Calculated properties

| Formula | Space group | Case | Method | Cell volume per atom [Å^3/atom] |
|---|---|---|---|---|
| Nb2ZrC3 | P-3m1 | - | PET-MAD-S 1.6 (machine-learned potential) | 11.8 |
| LiEuP | No. 62 | - | PBE+U | 21.1 |
| MoRe | No. 221 | pressure: 16 GPa | DFT (PBE) | 14.7 |
| LaPd3Se4 | No. 223 | - | PET-MAD-S 1.6 (machine-learned potential) | 22.0 |